DFT results

rev-vdW-DF2 run on adsorbate-free AlN(101̄0), band of the antisymmetric N-C stretch of CH3 bonded to N (one mode per cell) at the reacting site after the step SiMe3(NMe2) → SiMe3* + NMe2*, computational cell 0.9 nm² in area (remark: the product may have lower forms) finished: harmonic vibrational wavenumber ν̃ = 1143 cm⁻¹